First-principles data

Q: What does DFT-r2SCAN give for Li4SnSiS6 (No. 8) (remark: without LO-TO splitting)?
A: The maximum zone-center phonon frequency (no LO-TO splitting) is 581 cm⁻¹.

Q: What does DFT-r2SCAN give for the La-Co-Rh compound LaCoRh (No. 74) (remark: not the ground state; without LO-TO splitting)?
A: The maximum zone-center phonon frequency (no LO-TO splitting) is 236 cm⁻¹.

Task: estimate the r2SCAN+D4 result for the barium strontium oxide BaSrO4 (No. 65).
Answer: static dielectric constant ε0 17.7

Q: What does DFT-PBEsol give for Mg5S4Te (No. 119) (+2% biaxial strain parallel to (001))?
A: The strain energy is 2.144 meV/atom and the average in-plane stress (σxx + σyy)/2 (tensile > 0) is 0.677 GPa.

Q: What does DFT-PBEsol give for the silver iodide AgI3 (No. 166) (remark: without LO-TO splitting)?
A: The maximum zone-center phonon frequency (no LO-TO splitting) is 134 cm⁻¹.

Q: What does DFT (LDA) give for the Ni-Mn compound NiMn (No. 166)?
A: The average DOS within approximately ±0.2 eV of the Fermi level is 1.625 states/eV per atom, the mean Fermi speed is 2.305 10⁵ m/s and the max. atomic spin moment ms is 0.000 μB.

Task: estimate the PET-OMat-S (machine-learned potential) result for the neodymium gold zinc silicide Nd2AuZnSi2 (No. 187) (under 4 GPa pressure).
Answer: volume per atom 21.0 Å3/atom

Task: estimate the PET-OMat-S (machine-learned potential) result for Al3B4N7 (R3m) (at 5 GPa).
Answer: κl,avg (300 K) 55.85 W m⁻¹ K⁻¹, in-plane (⊥ c) lattice thermal conductivity at 300 K 57.36 W m⁻¹ K⁻¹, c-axis phonon thermal conductivity κph at T = 300 K 52.84 W m⁻¹ K⁻¹ and average lattice thermal conductivity of the isotopically pure crystal at 300 K 57.28 W m⁻¹ K⁻¹

Task: estimate the DFT-PBEsol result for the Zr-Au-Ag compound Zr4AuAg (No. 123).
Answer: volume per atom 20.5 Å3/atom

Q: What does DFT-PBEsol give for SrAuO2 (C2/m)?
A: The static dielectric constant ε0 is 15.0.

Q: What does DFT-HSE06 give for ThCr2Si2-type LaNi2As2 (+1.5% biaxial strain parallel to (001))?
A: The volume per atom is 17.2 Å3/atom.

Task: estimate the DFT-r2SCAN result for Ra2AsI (No. 166) (under uniaxial strain of -3% in the [11-20] direction) (remark: without LO-TO splitting).
Answer: maximum zone-center phonon frequency (no LO-TO splitting) 135 cm⁻¹

Task: estimate the DFT-r2SCAN result for Sn2Cd2STe2Se (Pm) (remark: doubtful: it includes the strain energy of another functional's geometry).
Answer: formation enthalpy -0.39 eV atom⁻¹

Task: estimate the PET-MAD-S 1.6 (machine-learned potential) result for the strontium rhodium silicide SrRhSi6 (No. 123).
Answer: volume per atom 17.1 Å3/atom

Q: What does MACE-MPA-0 (machine-learned potential) give for the indium tin telluride InSnTe (No. 166) (remark: doubtful: it includes the strain energy of another functional's geometry)?
A: The formation enthalpy is -0.23 eV atom⁻¹.

Task: estimate the DFT (LDA) result for Al2BPAs2 (No. 156).
Answer: hole conductivity effective mass (directional harmonic mean) 0.239 m0